Simulation summary

Formula; Functional; Distance to the nearest N atom (at the easiest hop's saddle) [Å]; Height above the clean surface's outermost atom (at the easiest hop's saddle) [Å]; Bader charge (at the easiest hop's saddle) [e]; Magnitude of its Hirshfeld spin moment (at the easiest hop's saddle) [μB]
Sb adatom on bare GaN(10-10); r2SCAN+rVV10; 2.39; 1.78; 0.46; 0.21